DFT results

We ran PBEsol+D3 on orthorhombic CdAlInO$_{4}$ (space group Imma) (remark: doubtful: it includes the strain energy of another functional's geometry) and found that its CdIn$_{2}$O$_{4}$–CdAl$_{2}$O$_{4}$ mixing energy (Fd-3m endmembers as reference) is 29.15 meV per atom. When rhombohedral Cd$_{2}$AlIn$_{3}$O$_{8}$ (space group R-3m) is calculated with SCAN+rVV10, the CdIn$_{2}$O$_{4}$–CdAl$_{2}$O$_{4}$ mixing energy (Fd-3m endmembers as reference) is 29.23 meV per atom.